r2SCAN+rVV10 predicts that a gain peak (mostly the N-H stretch of weakly hydrogen-bonded NH bonded to two Si) in the infrared difference spectrum (after less before, reacting groups only, field normal to the surface, 20 cm-1 line width) of the step N-H* + Si(nPr)Cl3 → N-Si(nPr)Cl2* + HCl on β-Si3N4(0001) with NH2 and NH coverages of 6.0 and 6.0 nm⁻² (computational cell 1.5 nm² in area) (remark: such values missed their lab check in r2SCAN+rVV10; the product may have lower forms) has a harmonic wavenumber of 3461 cm-1.
RPBE//rev-vdW-DF2 gives Rh(CH2CHCH2)2(CH2CHCH) on the Al/Rh-terminated (110) surface of RhAl (remark: the same calculation in rev-vdW-DF2 missed its lab check) a formation energy with Rh(s), CH4(g) and H2(g) as reference states of 11.80 eV.
r2SCAN + SOC + Boltzmann transport with a constant relaxation time predicts that Os2B3 [P63/mmc] (r2SCAN structure) (remark: the same calculation in r2SCAN missed its lab check on Hall coefficients for a constant mean free path) has a weak-field ordinary Hall coefficient at 295 K with the magnetic field along the a axis of 4.29 ×10⁻¹⁰ m³/C, a weak-field ordinary Hall constant at 295 K for a c-axis field (positive if hole-like) of -0.698 ×10⁻¹⁰ m³/C and a low-field ordinary Hall constant at 295 K, averaged over field directions (positive if hole-like) of 2.62 ×10⁻¹⁰ m³/C.
r²SCAN gives an In atom (bonded to 5 O; 3.43 Å from the defect) at interstitial H (charge +1; as a hydroxyl; nearest metals In at 2.7 Å, Zn at 2.8 Å, In at 2.8 Å, In at 3.1 Å and In at 3.1 Å) in a-InGaZnO4 obtained at a quenching rate of 270 K ps⁻¹ (remark: such values missed their lab check, which had only other elements; a learned potential made the glass; includes a lasting rearrangement of the glass) a nuclear quadrupole interaction constant C_Q(¹¹⁵In) of 313 MHz and a ηQ of 0.27.
r2SCAN+rVV10 gives NH3 on an unsupported h-BN monolayer (0.74 intact molecules per nm²) a smallest interatomic distance between non-bonded adsorbate N and surface B atoms of 3.12 angstrom and a largest-magnitude change in N-H bond length on adsorption (signed) of 0.001 angstrom.
DLPNO-CCSD(T)/CBS//B3LYP-D4 plus ωB97M-V/SMD solvation gives the breaking of the Si-O bond in a cluster model of SiO2, Si(OH)F2-OSiH3, on reaction with F⁻ in the aqueous phase (with 3 extra explicit water molecules and 1 M etchant, via an associative route) (remark: this method missed its lab check) a Gibbs free energy change at 25 °C on going from the separated reactants to transition state 4 (breaking of the Si-O bond) of 44.4 kJ mol⁻¹ and a Gibbs free energy of the product complex relative to the separated reactants at 25 °C of -3.1 kJ mol⁻¹.
ωB97M-V//ωB97X-D3(BJ) predicts that the gas-phase dissociation HfCpBr⁺ → HfBr + Cp⁺ (remark: not checked against measurements) has a dissociation energy at 0 K of 6.47 eV.
r²SCAN gives Ir [Fm-3m, cubic] (tensile axis [111], superimposed isotropic tension held at 2 GPa, remaining stresses relaxed, with the hydrostatically expanded crystal as the stress and strain reference) a true stress at 1% elongation of 6.30 GPa, a true stress at 2.5% elongation of 14.9 GPa and a true stress at 5% elongation of 26.9 GPa.